Calculated properties

NiB (Cmcm) by PBEsol+DMFT -> maximum PM-phase persistent d-shell moment 0.029 μB, largest unscreened (instantaneous) d-shell local moment 1.054 μB
hexagonal Ti6Cd2P (P-62m, No. 189) by PBEsol+DMFT -> maximum PM-phase persistent d-shell moment 0.347 μB, largest unscreened (instantaneous) d-shell local moment 1.734 μB, m*/m_band 1.298
tetragonal WTiO4 (I-4m2, No. 119) by PBEsol+DMFT -> maximum PM-phase persistent d-shell moment 0.042 μB, largest unscreened (instantaneous) d-shell local moment 1.240 μB
Mn3SnGe2 (P6/mmm), Al substituting for Sn, 1 in 6 by PBEsol+DMFT -> maximum PM-phase persistent d-shell moment 2.190 μB, largest unscreened (instantaneous) d-shell local moment 2.755 μB
rhombohedral HfNb2Cr2N5 (R3m, No. 160) by PBEsol+DMFT -> maximum PM-phase persistent d-shell moment 2.498 μB, largest unscreened (instantaneous) d-shell local moment 2.817 μB
monoclinic PtNi3(010) (C2/m, No. 12), t_film = 5.2 Å by PBEsol+DMFT -> maximum PM-phase persistent d-shell moment 0.775 μB, largest unscreened (instantaneous) d-shell local moment 1.056 μB, m*/m_band 2.788
Ti5Sb3 (P63/mcm), W substituting for Ti (8-fold site), 1 in 20 by PBEsol+DMFT -> maximum PM-phase persistent d-shell moment 0.384 μB, largest unscreened (instantaneous) d-shell local moment 1.718 μB
tetragonal Ti4Cr3N7 (I4mm, No. 107) by PBEsol+DMFT (remark: not the ground state) -> maximum PM-phase persistent d-shell moment 2.552 μB, largest unscreened (instantaneous) d-shell local moment 2.867 μB
arsenopyrite-type RhSb2 by PBEsol+DMFT -> maximum PM-phase persistent d-shell moment 0.000 μB, largest unscreened (instantaneous) d-shell local moment 1.144 μB, m*/m_band 1.035
cubic Cs2MnZnF6 (Fm-3m, No. 225) by PBEsol+DMFT -> maximum PM-phase persistent d-shell moment 4.923 μB, largest unscreened (instantaneous) d-shell local moment 4.931 μB
orthorhombic Ag2NiAu (Cmmm, No. 65) by PBEsol+DMFT -> maximum PM-phase persistent d-shell moment 0.487 μB, largest unscreened (instantaneous) d-shell local moment 1.012 μB, m*/m_band 2.388
TiCo2Al (P4/mmm) by PBEsol+DMFT -> maximum PM-phase persistent d-shell moment 0.292 μB, largest unscreened (instantaneous) d-shell local moment 1.595 μB
hexagonal Mg3BN3, niobium substitutional on magnesium (Nb_Mg) (3-fold site), sublattice concentration 1/24 by PBEsol+DMFT -> maximum PM-phase persistent d-shell moment 1.665 μB, largest unscreened (instantaneous) d-shell local moment 2.081 μB
rhombohedral LaCuO3, mercury substitutional on copper (Hg_Cu), sublattice concentration 1/8 by PBEsol+DMFT -> maximum PM-phase persistent d-shell moment 0.130 μB, largest unscreened (instantaneous) d-shell local moment 0.941 μB
cubic Ag3VTe4 (P-43m, No. 215) by PBEsol+DMFT -> maximum PM-phase persistent d-shell moment 0.152 μB, largest unscreened (instantaneous) d-shell local moment 1.858 μB
triclinic Li6CuB4O10 (P1, No. 1) by PBEsol+DMFT -> maximum PM-phase persistent d-shell moment 0.841 μB, largest unscreened (instantaneous) d-shell local moment 0.931 μB
monoclinic Li2MnZrSe4 (P2/m, No. 10) by PBEsol+DMFT (remark: not the ground state) -> maximum PM-phase persistent d-shell moment 4.481 μB, largest unscreened (instantaneous) d-shell local moment 4.524 μB
YCuMnTe3 (Cmcm) by PBEsol+DMFT -> maximum PM-phase persistent d-shell moment 4.182 μB, largest unscreened (instantaneous) d-shell local moment 4.241 μB
BaCaNi2Si2 (P4mm) by PBEsol+DMFT -> maximum PM-phase persistent d-shell moment 0.062 μB, largest unscreened (instantaneous) d-shell local moment 0.970 μB
Ti2AlN MAX phase, lithium substitutional on titanium (Li_Ti), sublattice concentration 1/16 by PBEsol+DMFT -> maximum PM-phase persistent d-shell moment 0.114 μB, largest unscreened (instantaneous) d-shell local moment 1.554 μB
SrCuTeO6 (P312) by PBEsol+DMFT -> maximum PM-phase persistent d-shell moment 0.287 μB, largest unscreened (instantaneous) d-shell local moment 0.989 μB
tetragonal Mn3FeAl4 (P4/mmm, No. 123), osmium substitutional on iron (Os_Fe), sublattice concentration 1/4 by PBEsol+DMFT -> maximum PM-phase persistent d-shell moment 2.292 μB, largest unscreened (instantaneous) d-shell local moment 2.764 μB
monoclinic Ge2VF8 (C2/m, No. 12) by PBEsol+DMFT -> maximum PM-phase persistent d-shell moment 1.871 μB, largest unscreened (instantaneous) d-shell local moment 2.114 μB
cubic ZnCr2Te4 (Fd-3m, No. 227), neutral antisite zinc on the chromium sublattice (Zn_Cr), 28-atom supercell by PBEsol+DMFT -> maximum PM-phase persistent d-shell moment 3.408 μB, largest unscreened (instantaneous) d-shell local moment 3.612 μB
monoclinic H2MnPCO6 (C2/m, No. 12), nickel substitutional on manganese (Ni_Mn), sublattice concentration 1/4 by PBEsol+DMFT -> maximum PM-phase persistent d-shell moment 4.887 μB, largest unscreened (instantaneous) d-shell local moment 4.898 μB
tetragonal TiAu2 (I4/mmm, No. 139), magnesium substitutional on titanium (Mg_Ti), with 20% magnesium by PBEsol+DMFT -> maximum PM-phase persistent d-shell moment 0.255 μB, largest unscreened (instantaneous) d-shell local moment 1.665 μB
orthorhombic NiZn2O4 (Imma, No. 74), copper substitutional on zinc (Cu_Zn) (6-fold site), sublattice concentration 1/8 by PBEsol+DMFT -> maximum PM-phase persistent d-shell moment 1.673 μB, largest unscreened (instantaneous) d-shell local moment 1.760 μB
trigonal Mg2MnI6 (P-31m, No. 162), isolated sheet, 1 monolayer by PBEsol+DMFT -> maximum PM-phase persistent d-shell moment 4.870 μB, largest unscreened (instantaneous) d-shell local moment 4.882 μB
monoclinic Nb3CoBi (P21/m, No. 11) by PBEsol+DMFT -> maximum PM-phase persistent d-shell moment 0.152 μB, largest unscreened (instantaneous) d-shell local moment 1.777 μB, m*/m_band 1.176
orthorhombic RuWO5 (Pmma, No. 51) by PBEsol+DMFT -> maximum PM-phase persistent d-shell moment 0.226 μB, largest unscreened (instantaneous) d-shell local moment 1.552 μB, m*/m_band 1.218
cubic NbRhCoGa (F-43m, No. 216) by PBEsol+DMFT -> maximum PM-phase persistent d-shell moment 1.212 μB, largest unscreened (instantaneous) d-shell local moment 1.689 μB
LaNi2GeN (C2/c), neutral Ge vacancy, 30-atom cell by PBEsol+DMFT -> maximum PM-phase persistent d-shell moment 0.144 μB, largest unscreened (instantaneous) d-shell local moment 1.057 μB